At the r2SCAN+rVV10 level, mackinawite (FeS) shows a total magnetic moment per atom of 0.0 μ_B/atom.

At the r2SCAN+U level, Ba2 O6 Sc1 W1 (I4/mmm, No. 139) shows a total magnetic moment per atom of 0.0 μ_B/atom.

At the PBE level, Ba1 Ge1 K2 S4 (Cmc2_1, No. 36) shows a total magnetic moment per atom of 0.0 μ_B/atom.

At the r2SCAN level, SrOs2Al2B (P4/mmm) shows a total magnetic moment per atom of 0.0 μ_B/atom.